First-principles data

| compound | symmetry | case | functional | E_vac − E_F [eV] |
|---|---|---|---|---|
| Zr2C | P-3m1 | (01-13) surface | DFT (r2SCAN) | 3.3 |